[DFT-PBEsol] Sc4CoGe8 [Pmm2]: ΔEf = -0.63 eV atom⁻¹
[DFT-r2SCAN] Ti5Mn7 [P-3m1], no spin: ΔEf = 0.02 eV atom⁻¹
[DFT-HSE06] pseudobrookite iron(III) titanate: ΔEf = -2.29 eV atom⁻¹ [expt.: formation enthalpy -1753.5 kJ/mol (pseudobrookite, 298 K)]
[DFT-r2SCAN] Sc5SbTe4 [I4/m]: ΔEf = -1.26 eV atom⁻¹
[r2SCAN0] Ba16MnZr7O32 [P4/mmm]: ΔEf = -3.31 eV atom⁻¹
[HSE06+D3] Ba2W2N5 [P2_1/c]: ΔEf = -0.70 eV atom⁻¹
[r2SCANh] Cu16AsP15N32 [I-4]: ΔEf = -0.27 eV atom⁻¹
[DFT-r2SCAN] Rb3GaO3 [C2/m]: ΔEf = -1.72 eV atom⁻¹
[DFT-r2SCAN] Sc4TeS2 [Cmcm]: ΔEf = -1.59 eV atom⁻¹
[r2SCAN+U] RbYMnWO6 [P2_1]: ΔEf = -2.67 eV atom⁻¹
[DFT-r2SCAN] Ca4Ga3Ge [Pmm2]: ΔEf = -0.61 eV atom⁻¹
[DFT-r2SCAN] Fe5Zn3 [R-3m]: ΔEf = 0.04 eV atom⁻¹
[r2SCAN+D4] HSiAsO3 [Pnma]: ΔEf = -1.62 eV atom⁻¹
[DFT-r2SCAN] Zr5Co2 [C2/c]: ΔEf = -0.13 eV atom⁻¹
[r2SCAN+U] Ni2CoTi3(PO4)6 [R3]: ΔEf = -2.52 eV atom⁻¹
[DFT-r2SCAN] Hf4Al3C6 [P6_3/mmc]: ΔEf = -0.77 eV atom⁻¹